MgGeF4 (space group #1) / rVV10 (remark: doubtful) / electron band mass 1.79 m0
SrSn5Te6 (space group #12) / r²SCAN / electron band mass 0.14 m0
SnGe2SiTe2S6 (space group #1) / SCAN+rVV10 / electron band mass 0.61 m0
Ca3SiN3 (space group R-3) / r²SCAN / electron band mass 1.53 m0
PbAt2 (space group #166), free-standing 2D crystal, 1-layer / TASK / electron band mass 0.26 m0
K2Li2PbO4 (space group #12) / r²SCAN / electron band mass 0.48 m0
Cs2HgSnTe4 (space group #121) / r2SCAN+D3(BJ) / electron band mass 0.33 m0
AlGa3S4F4 (space group P3m1) / HSE06+D3 / electron band mass 0.30 m0